Computed values

alpha-Al2O3 (R-3c), C on O's site next to Ca on Al's site, charge 0, spin 1/2, about C1 symmetry, nucleus: Al with 5 O at 1.77 to 2.20 Å and 1 C at 1.94 Å, 1.94 Å from the atom with the most spin / r2SCAN on HSE06 geometries (remark: this charge is never the stable one; the isotropic part lacks core polarization) / isotropic ²⁷Al HFCC: 94.2 MHz / ²⁷Al anisotropic hyperfine constant b (A∥ = a + 2b): 9.71 MHz
Ga$_2$Se$_3$ (monolayer, structure type α-In$_2$Se$_3$), at -4% biaxial strain, uniform polarization reversal at fixed lattice, at the transition state / r2SCAN+rVV10 (remark: not checked against measurements) / shortest Ga–Se bond length for 5-coordinate Ga: 2.33 angstrom / longest Ga–Se contact around Ga in 5-fold coordination: 3.41 angstrom